crystal & symmetry & functional & unit-cell edge length a [Å] & lattice parameter c [Å] \\
\hline
Ga₂AlN₃ & P3m1, #156 & LDA & 3.130 & 15.24 \\